First-principles data

Calculations on monoclinic BiBaBSe<sub>4</sub> in P2<sub>1</sub>/m, monoclinic with r2SCAN+rVV10 yield a magnitude of e²qQ/h at the Bi site of 235 MHz, a highest zero-field quadrupole resonance frequency of the Bi nuclei of 38.8 MHz, a main component V<sub>zz</sub> of the EFG tensor at B of 0.34 ×10²¹ V/m², an EFG asymmetry parameter η at the B site of 0.86, a magnitude of e²qQ/h at the B site of 0.330 MHz and a highest zero-field quadrupole resonance frequency of the B nuclei of 0.184 MHz.